BEEF-vdW run on alpha-nitrogen dioxide finished: modulus of rigidity (Hill average) = 6.01 GPa, E_VRH = 15.27 GPa, single-crystal elastic constant C11 = 23.39 GPa, single-crystal elastic constant C12 = 4.90 GPa, single-crystal elastic constant C44 = 4.48 GPa
rev-vdW-DF2 run on As2Te5 (C2/m), (100) plane strained biaxially by +2%, remaining dimensions unchanged finished: electronic density of states near the Fermi level (within about 0.2 eV) = 0.190 states/eV per atom, energy relative to the unstrained structure = 7.300 meV atom⁻¹, mean biaxial stress (tension positive) = 1.789 GPa
WC run on AgAl6Cu3 (P3m1) finished: electronic density of states near the Fermi level (within about 0.2 eV) = 0.265 states/eV per atom
sX-LDA run on AsPdSr (P-6m2), fixed BaPdAs cell finished: theoretical energy gap = 0.0 eV
SevenNet-0 (machine-learned potential) run on Al2C3Ti2 (C2/m) finished: atomic volume = 12 A^3/atom
PBEsol0 run on C14H24Sn2 (C2/m) finished: theoretical energy gap = 6.4 eV
GAM run on CInMo2 (R3m) finished: atomic volume = 14 A^3/atom
PET-MAD-S 1.6 (machine-learned potential) run on GePb6Si5 (P3m1) finished: incompressibility = 46 GPa
r2SCAN meta-GGA run on Cu3NiTi2 (Cmmm) finished: incompressibility = 148 GPa
HSE06 hybrid DFT run on Cu2GeTe4Zn (I-4) finished: theoretical energy gap = 0.6 eV
PBEsol+DMFT run on FeIn3Zr2 (P63/mmc) (remark: not the ground state) finished: max. long-lived d moment (PM state) = 1.805 μB, largest instantaneous d-shell magnetic moment = 2.346 μB, quasiparticle mass renormalization = 2.296
PET-OMat-S (machine-learned potential) run on FeSe2Tl2 (Ibam) (remark: not the ground state; without LO-TO splitting) finished: highest Γ-point phonon frequency = 222 cm^-1